When CaPtGe2 (space group Cmcm, no. 63) is calculated with r2SCAN, the imaginary part of the dielectric constant due to interband transitions at 3 eV is 13 and the imaginary part of the dielectric constant due to interband transitions at 5 eV is 6.8.